DFT results

| formula | symmetry | functional | result |
|---|---|---|---|
| CsLi3Cd2Se4 | P-3m1 | HSE06 hybrid DFT | calculated band gap 2.14 eV |
| Zn2Ni2Y3Si4 | C2/m | r2SCAN meta-GGA | bulk modulus 110 GPa |